Calculated properties

With WC, we obtain for CoNi<sub>2</sub>Ti (P4/mmm, no. 123) (under biaxial strain of +2% in the (001) plane) a volume per atom of 11 Å^3/atom.

Calculations on cubic SiV<sub>3</sub> ([110], [001] shear strain component = +2.25%) with LDA yield a density of states within about 0.2 eV of the Fermi energy of 1.525 states/eV per atom.

Calculations on AgNiRu<sub>6</sub> (P2/m, no. 10) with MACE-MPA-0 (machine-learned potential) yield a B<sub>0</sub> of 240 GPa.

With GLLB-SC, we obtain for Cl<sub>6</sub>HgSi (R-3, no. 148) a theoretical min. direct gap of 3.247 eV.